DFT results

[ωB97M-V//ωB97X-D3(BJ)] gaseous HfCl(NH2)2, name: diamidochlorohafnium: cation energy change on optimisation from the neutral molecule's geometry = -0.21 eV, anion relaxation energy (E_relaxed − E_neutral geometry) = -0.10 eV
[ωB97M-V//ωB97X-D3(BJ)] gaseous Mg(NH2)(OtBu), name: amido(tert-butoxo)magnesium: positive-ion energy change on relaxing from the neutral's geometry (ion undergoes rearrangement) = -0.25 eV